First-principles data

## trigonal Mg6IrPd2 (P-3m1), 193Ir nuclear gamma resonance (NGR) spectrum
DFT-r2SCAN results
Mössbauer quadrupole splitting of iridium: 0.28 mm/s
EFG tensor eigenvalue V_zz for Ir: 1.82 ×10²¹ V/m²
electric field gradient asymmetry η at the iridium nucleus: 0.00